Simulation summary

crystal & space group & system & theory & remark & result \\
\hline
Cl out-diffusion at Si-terminated NiSi$_{2}$(111) & - & 2.0 Cl atoms/nm², from the lowest-energy site at a depth of 2.58–5.16 Å to the lowest-energy site within 2.58 Å below the surface & r²SCAN+rVV10 on rescaled rev-vdW-DF2 geometries & not checked against measurements; a whole plane shifted sideways, so it may depend on the slab's size & overall barrier (without zero-point energy) 0.39 eV \\
the gas-phase dissociation GaMeF2 → GaMeF + F & - & - & ωB97M-V//ωB97X-D3(BJ) & not checked against measurements & bond dissociation energy at 0 K 5.46 eV \\
H interstitial near the amorphous Al$_{2}$O$_{3}$/amorphous InGaZnO$_{4}$ interface & - & on the a-Al$_{2}$O$_{3}$ side, 5.2 Å from interface 2, bonds: 1 O at charge +1, 3 Al at charge -1 & HSE06 & one site in one model & net spin moment (charge state +1) 0.00 μB; length of the H atom's shortest bond, to O (charge state +1) 0.967 Å; intrinsic atomic orbital (IAO) charge of the H atom (charge state +1) 0.42 e \\
gaseous Sn(nBu)Cl3 & - & - & PBE0-D3(BJ) & - & Sn-C distance (centre to ligand) 2.136 Å; Sn-Cl distance (centre to ligand) 2.316 Å; intrinsic atomic orbital charge on the central Sn 1.25 e; Bader charge on the central Sn 1.89 e \\
gas-phase dissociative ionization e⁻ + InH3(NMe3) → InH2(NMe3)⁺ + H + 2 e⁻ & - & - & r²SCAN-D4//ωB97X-D3(BJ) & not checked against measurements & thermochemical threshold energy at 0 K 8.58 eV \\
pristine Mo(110) & - & Zr atom (bonded to 4 N) of intact adsorbed Zr(NMe2)4, coverage = 0.89/nm2 & r²SCAN ΔSCF on r²SCAN+rVV10 geometries & not checked against measurements; less sure for a transition metal in a compound & core-level Zr 3d5/2 binding-energy shift (relative to Zr bonded to 4 N in gaseous Zr(NMe2)4, after adding the adsorbate-free surface's work function) -0.77 eV; initial-state part of the Zr 3d5/2 shift (relative to Zr bonded to 4 N in gaseous Zr(NMe2)4, after adding the adsorbate-free surface's work function) 1.88 eV; final-state (screening) part of the Zr 3d5/2 shift (relative to Zr bonded to 4 N in gaseous Zr(NMe2)4, after adding the adsorbate-free surface's work function) -2.65 eV \\
reaction of Ti(C$_{6}$H$_{6}$)$_{2}$(g) with 2 SiCl$_{4}$(g) and 4 H$_{2}$(g) to give TiSi$_{2}$(s), 2 C$_{6}$H$_{6}$(g) and 8 HCl(g) & - & - & ωB97M(2) with measured sublimation enthalpies and rev-vdW-DF2's formation energy of the solid & the same calculation in ωB97M-V missed its lab check & reaction enthalpy at 298 K 4.19 eV \\
3.5 C atoms/nm² at the interface between MnP-type NiSi(010) and MnP-type NiSi(010) & - & bottom layer named first, in-plane close-packed directions parallel & PBEsol & the same calculation in r2SCAN missed its lab check; an idealized interface; the parted faces rebuild & work of separation (at the weakest cut) 3.65 J/m² \\
gas-phase reaction TiCl3(NHiPr) → TiCl3 + NHiPr & - & - & r²SCAN-D4//PBE0-D3(BJ) & not checked against measurements & bond dissociation enthalpy at 298 K 333.3 kJ/mol \\
layered hexagonal (held flat) Al0.83Sc0.17N with compensating vacancies on 2.08% of the cation sites and compensating vacancies on 2.08% of the N sites & - & stress-free, one quasi-random Al39Sc8N47 cell & LDA & the same calculation in HSE06 missed its lab check & theoretical band gap (counting any defect levels) 1.2 eV \\
Cu$_{2}$O(100) with 5.6 bridging OH/nm² (model of native copper oxide) & - & reaction HfCl4 → HfCl3* + Cl* at a full inhibitor layer of ethanol (bound by EtOH + OH* → C2H5O* + H2O; 5.6 per nm²), less one molecule per cell,, 1.43 nm² supercell, gas pressure 10 Pa & transition-state theory on r²SCAN+rVV10 & not checked against measurements; a higher saddle may lie on the way; with estimated vibrations & Arrhenius activation energy of the reaction from the adsorbed state (250 °C) 0.20 eV; log10 of the prefactor of the reaction from the adsorbed state in s⁻¹ (250 °C) 12.9; log10 of the rate constant of the reaction from the adsorbed state in s⁻¹ (250 °C) 11.0; log10 of the forward rate per site in s⁻¹, ignoring the reverse reaction (250 °C) 4.1 \\
alpha-quartz SiO$_{2}$ & P3$_{2}$21, trigonal & P$_\text{Si}$-N$_\text{O}$ associate, charge +1, spin 1/2, about C1 symmetry, nucleus: P with 3 O at 1.53 Å and 1 N at 1.62 Å, part of the defect, 1.62 Å from the atom with the most spin & HSE06 & - & net spin on the atom (in its Voronoi cell) 0.009 electrons; net s spin on the atom (in its PAW sphere) -0.005 electrons; net p spin on the atom (in its PAW sphere) -0.011 electrons; net d spin on the atom (in its PAW sphere) 0.012 electrons \\
gaseous TiCpF3 & - & name: (cyclopentadienyl)trifluorotitanium & ωB97M-V without VV10//ωB97X-D3(BJ) & not checked against measurements & mean static electronic polarizability 12.4 Å³ \\
NH$_{2}$ on bare tetragonal rutile SnO$_{2}$(110) & - & 0.78 intact molecules per nm² & r²SCAN+rVV10 & - & net Bader charge on the adsorbate 0.10 e; vacuum level shift on adsorption -0.65 eV; magnitude of the adsorbate's Hirshfeld spin moment 0.91 μB \\
trifluoroacetylacetone (enol) adsorbed on Si(100)-(2×1), with one OH and one H on each dimer, and every OH on the same side of the row & - & coverage 0.85 per nm², reacted: 1 of its O on 1 Si, 1 of its C on 1 Si, inserted into a surface bond, and in the surface 1 Si-Si bond opened & RPBE-D3//r²SCAN+rVV10 & not checked against measurements; other products may be lower & reactive adsorption energy from the gas (negative if exothermic) -0.65 eV \\
bixbyite In$_{2}$O$_{3}$ & Ia$\bar{3}$, cubic & H$_\text{O}$ center, [defect] = 1×10²⁰ cm⁻³, q = +1, ignoring scattering from mobile carriers & r²SCAN + T-matrix and Boltzmann transport & this method missed its lab check on dopants that give free carriers; the defect's scattering is probably a little low; rough, as an atom is too loosely held to be harmonic & lattice thermal conductivity at 300 K (with only the defect's force-constant change) 9.79 W/(m K) \\
ZnF$_{2}$(110) slab & - & reaction Zn* + F* + Zn(C2H5)2(g) → Zn(C2H5)* + ZnF(C2H5)(g) at a top Zn atom (originally bonded to 5 F), 1.65 nm² surface cell & RPBE//r²SCAN+rVV10 & not checked against measurements; a state may be metastable & reaction energy of the ligand's uptake 1.14 eV \\
interstitial C at the (8 $\bar{9}$ 1 12)/(3 2 $\bar{5}$ $\bar{1}$8) asymmetric grain boundary (64°) of hcp Ru & - & site ranked 9 of 106 by stability with a machine-learned interatomic potential (1 = most stable), 0.8 solute atoms/nm² & PBEsol & not checked against measurements & segregation energy from its most stable site in bulk Ru (negative if bound) -1.39 eV \\
a-InGaZnO$_{4}$ cooled at a rate of 3 × 10¹² K/s & - & Ga atom (bonded to 4 O at 1.79 to 1.92 Å), defect-free, melt-quenched sample 5 & r²SCAN with semicore states & such values missed their lab check; a learned potential made the glass; the sign means little, as η is near 1 & quadrupole coupling C_Q of ⁷¹Ga -27.9 MHz \\
free-standing (110) film of 10 cation layers cut from zinc blende (F-43m) AlN & - & 3 H$_{2}$O adsorbed per side per 54 Å², (2×2) surface unit cell, indices of the 4.4 × 4.4 × 4.4 Å bulk cell & r²SCAN on r²SCAN+rVV10 geometries & not checked against measurements & energy relative to the bulk wurtzite (P63mc) phase and free H2O at 0 K -41.9 meV per cation; energy of the crystal that it was cut from relative to the bulk wurtzite (P63mc) phase 48.1 meV per cation \\
substitutional Cl on the O site in amorphous In-Ga-O (In:Ga = 3:1) & - & O site, d(O–Ga) = 1.81, 1.99 Å and d(O–In) = 2.10 Å in the pristine structure, E$_{F}$ = E$_{CBM}$, chemical potentials from ½Cl$_{2}$ and ½O$_{2}$ & HSE06 (relaxed in HSE06) & a learned potential made the glass; not checked against measurements; one site in one model; the ion has left its site, so it's more like an interstitial near a neutral vacancy & formation energy (charge -1) 3.16 eV \\
substitutional Ga on one Al site 4.0 Å below the Al-terminated Al$_{3}$Ta(110) surface & - & - & rev-vdW-DF2 & this method missed its lab check on pure metals & substitution energy (Ga taken from gaseous GaH3 minus 3/2 H2, Al returned to solid Al) -1.44 eV \\
the reaction MoO(NH)(OH)* → Mo(NH)(OH)* + O* on Mo/N-terminated β-Mo2N(001) & - & - & rev-vdW-DF2 & this method puts whole depositions too far uphill & reaction energy (each species adsorbed separately) 0.21 eV \\
gas-phase ion-pair formation e⁻ + SiPh(OMe)3 → Si(OMe)3⁺ + Ph⁻ + e⁻ & - & - & r²SCAN-D4//ωB97X-D3(BJ) & not checked against measurements & thermochemical threshold energy at 0 K 9.57 eV \\
Ta/Ti(0001) (single adatom) & - & - & PBEsol & the same calculation in r2SCAN+rVV10 missed its lab check on metal adatoms; the program warned about an electronic state & adsorption energy from the free atom (negative if bound) -6.865 eV \\
CaSi$_{2}$ & R$\bar{3}$m, rhombohedral & V_Ca–V_Si complex & PBEsol & the same calculation in r2SCAN missed its lab check on diffusion in compounds & migration barrier (in the basal plane) 0.53 eV; activation energy of diffusion, formation plus migration (in the basal plane, stoichiometric crystal at 300 °C) 2.80 eV \\
Mo at the Σ11 (113)[1$\bar{1}$0] STGB of Cu (fcc) & - & solute coverage 1.18 atoms/nm² & PBEsol & the same calculation in r2SCAN missed its lab check & segregation energy from its most stable site in bulk Cu (negative if bound) (most stable site) -0.20 eV \\
substrate-free Hf$_{0.5}$Zr$_{0.5}$O$_{2}$ film 8 cation layers thick, cut parallel to the (110) plane of the monoclinic P21/c crystal & - & alternating Hf and Zr planes, -3% biaxial strain, clean surfaces & HSE06 on r²SCAN+rVV10 geometries & not checked against measurements & surface energy (mean of both faces, relative to the equally strained crystal) 1.6 J/m²; energy relative to the bulk monoclinic (P21/c) phase without strain 523.2 meV per cation; energy of the equally strained crystal that it was cut from relative to the bulk monoclinic (P21/c) phase without strain 79.5 meV per cation; magnitude of the difference between its faces' vacuum levels 0.04 eV \\
an isolated pair of neutral F and Ti atoms & - & lowest electronic state found, spin-unrestricted & scalar-relativistic r²SCAN & - & expectation value of S² (1.5 Å apart) 3.76 \\
freestanding (011)-oriented ZrO$_{2}$ thin film 4 cation layers thick, cut from the ferroelectric orthorhombic Pca2_1 phase & - & spontaneous polarization along c, positive termination takes up 1 OH⁻ and negative termination 1 H⁺, both per 38 Å² & r²SCAN on r²SCAN+rVV10 geometries & not checked against measurements; rough, as the bare film leaves this phase & energy change from the bare film (per pair of charges put on the faces, taking up H2O, negative if favorable) -0.726 eV \\
a Si dangling bond (backed by one Ge, one O and one Si) with added F near the interface of HfO2/SiO2 on Si0.5Ge0.5(001) strained to Si & - & 0.6 Å into the Si0.5Ge0.5 from interface 1, the upper (001) face of Si0.5Ge0.5 against SiO2 & HSE06 & one site in one model; the site was built around H, so may be tight; a lower structure may be missing; not checked against measurements & binding energy (positive if bound) relative to interstitial F 6.6 Å into the Si0.5Ge0.5 (Fermi level at the VBM of Si0.5Ge0.5) 3.09 eV; binding energy (positive if bound) relative to interstitial F 6.6 Å into the Si0.5Ge0.5 (Fermi level at mid-gap of Si0.5Ge0.5) 3.40 eV; binding energy (positive if bound) relative to interstitial F 6.6 Å into the Si0.5Ge0.5 (Fermi level at the CBM of Si0.5Ge0.5) 3.03 eV \\
Rh & Fm$\bar{3}$m, cubic & O interstitial at the 60° 1/2⟨110⟩ dislocation, 1/2⟨110⟩(111) slip system, dislocation line along ⟨110⟩, one defect every 8.0 Å along the dislocation & PBEsol & the same calculation in r2SCAN missed its lab check in other metals & binding energy to the dislocation (positive if they attract) 1.41 eV \\